Computed values

compound  space group  case  theory  remark  result
WSiC2  P63mc, hexagonal  -  PBEsol  -  density of states N(E) averaged over approximately E_F ± 0.2 eV 0.462 states/eV per atom
NiCuAl6 intermetallic  P-6m2, hexagonal  under an applied pressure of 6 GPa  LDA  -  density of states N(E) averaged over approximately E_F ± 0.2 eV 0.475 states/eV per atom
BaSrGe2O6  P4/mmm  -  PBE+U  doubtful  density of states N(E) averaged over approximately E_F ± 0.2 eV 0.042 states/eV per atom
MnP-type NiSi  Pnma  +2.4% uniaxial strain along [001]  PBE  -  density of states N(E) averaged over approximately E_F ± 0.2 eV 0.311 states/eV per atom; elastic strain energy 2.650 meV atom⁻¹; applied uniaxial stress (σ > 0 for tension) 3.014 GPa